DFT results

| crystal | space group | method | remark | ΔEf [eV atom⁻¹] |
|---|---|---|---|---|
| tetragonal Pb2MoWO8 | I-4, No. 82 | TPSS | doubtful: it includes the strain energy of another functional's geometry | -1.8 |
| rhombohedral Ti3NbCu3 | R3m, No. 160 | r2SCAN | - | 0.1 |
| monoclinic ScSeF | C2/m, No. 12 | r2SCAN+D3(BJ) | - | -2.9 |
| tetragonal CuSn3O4 | I4mm, No. 107 | SevenNet-0 (machine-learned potential) | not the ground state; doubtful: it includes the strain energy of another functional's geometry | -1.1 |